We ran DFT-HSE06 on a nearest-neighbor N_O–Va_In pair in InGaZnO4 (P2/m) (ordered cation sublattice, most stable configuration taken separately for each charge state) (remark: the supercell may bias an open shell's anisotropy; its two charges lie on unlike sites or axes; a charge isn't stable at this strain; not checked against measurements) and found that its (+1/0) charge transition level above the VBM at +1.5% hydrostatic volume change is 2.279 eV and its CTL (+1/0) referenced to the valence band edge at -1% strain, uniaxial loading along [100] is 2.264 eV.

When the point defect K_i in CuAu-ordered GaAlAs2 (P-4m2) (ordered alloy) is calculated with DFT-r2SCAN, the net atomic charge of K from Bader analysis, defect charge state +1 is 0.59 e.

When Y on Ce's site in ceria (CeO2) (Fm-3m) is calculated with DFT-r2SCAN, the shortest Y–O bond length, q = +2 is 2.20 Å and the off-center distance of the Y dopant, charge state +2 is 0.36 Å.

We ran harmonic transition-state theory on r2SCAN+rVV10//rev-vdW-DF2 on the elementary step CH3C(O)CHCHCHC* + O* → CH3C(O)CHCCHC* + OH* on Ru(0001) (remark: the same calculation in rev-vdW-DF2 missed its lab check on barriers) and found that its log10 of the forward rate constant in s⁻¹ at 200 °C, per site at unit coverages is -2.7, its log10 of the forward rate constant in s⁻¹ at 300 °C, per site at unit coverages is 0.1, its log10 of the forward rate constant in s⁻¹ at 400 °C, per site at unit coverages is 2.1 and its log10(k_rev/s⁻¹) at 300 °C, per site at unit coverages is 3.4.